{"formula": "VPd2Cu", "sg": "I4/mmm", "xc": "PBEsol", "bulk modulus [GPa]": 196}
{"formula": "BaRuF6", "sg": "R-3m", "xc": "optPBE-vdW", "bulk modulus [GPa]": 55}
{"formula": "LaPdGa", "sg": "No. 187", "xc": "PBEsol", "bulk modulus [GPa]": 79}
{"formula": "OsGaIn", "sg": "I4mm", "xc": "PET-OMat-S (machine-learned potential)", "bulk modulus [GPa]": 128}
{"formula": "HfNi5Al4", "sg": "No. 123", "xc": "MACE-MPA-0 (machine-learned potential)", "bulk modulus [GPa]": 162}
{"formula": "HfZr3CN3", "sg": "Pm-3m", "xc": "HSE06", "bulk modulus [GPa]": 270}
{"formula": "ordered Mo0.5W0.5TiSiGe3", "sg": "No. 5", "xc": "PET-OMAD-S (machine-learned potential)", "bulk modulus [GPa]": 152}
{"formula": "Ga2Al2B2Sb5P", "sg": "No. 5", "xc": "PBEsol", "bulk modulus [GPa]": 68}